Computed values

Q: What does DFT-PBE give for NbTa₂CN₂ in Amm2, #38?
A: The N(E) within ~0.2 eV of EF is 0.235 states/eV per atom, the GH is 167.4 GPa and the Hill-averaged Young's modulus is 421.7 GPa.

Q: What does DFT-PBE give for a (010)-oriented surface of TiTaO₄ in Cmmm, #65 (6.8 Å thick) (remark: doubtful)?
A: The N(E) within ~0.2 eV of EF is 0.328 states/eV per atom and the DOS spin polarization near EF is 70.36 %.

Q: What does PW91 give for a slab cut parallel to the (001) plane of TiC (roughly 9 Å in thickness, outermost Ti sites occupied by Hf)?
A: The N(E) within ~0.2 eV of EF is 0.188 states/eV per atom.

Task: estimate the DFT-PBE result for the (010) surface of AuAg in Pmmn (8.1 Å film) (remark: doubtful).
Answer: N(E) within ~0.2 eV of EF 0.318 states/eV per atom

Task: estimate the r2SCAN+rVV10 result for a (010)-oriented surface of NiPtSi₂ in Pmc2₁, #26 (17.3 Å thick).
Answer: N(E) within ~0.2 eV of EF 0.412 states/eV per atom

Task: estimate the PBEsol+SOC result for a (101̄0)-oriented surface of Re₂C in P6₃/mmc, #194 (9.9 Å thick).
Answer: N(E) within ~0.2 eV of EF 0.505 states/eV per atom

Q: What does DFT-PBE give for Ni₂YB₂C in I4/mmm, #139?
A: The N(E) within ~0.2 eV of EF is 0.492 states/eV per atom.

Task: estimate the DFT-PBEsol result for a (101̄0)-oriented surface of ZnAu in P6₃/mmc, #194 (13.6 Å thick).
Answer: N(E) within ~0.2 eV of EF 0.286 states/eV per atom